Fe3Ni5 (Cmmm), Mo substituting for Fe (next to 4 Fe and 8 Ni), 1 in 12 by PET-OMat-S (machine-learned potential) => energy of substitution 0.61 eV
tetragonal CrMoTa<sub>4</sub> (P4/mmm), (110)-oriented surface, 11.2 Å thin film by r²SCAN+rVV10 => work function 4.82 eV